DFT-PBEsol gives a single Zn adatom at an A step (with a square microfacet) of Al(111) an energy at the step's foot relative to the terrace of -0.721 eV.